DFT-r2SCAN gives a Si-on-Hf substitution (SiHf) in monoclinic hafnium oxide a unpaired electrons (charge -2) of 0.0, a local moment on the Si atom (charge +3, in its PAW sphere) of -0.01 μB and a local moment on the Si atom (charge -1, in its PAW sphere) of 0.35 μB.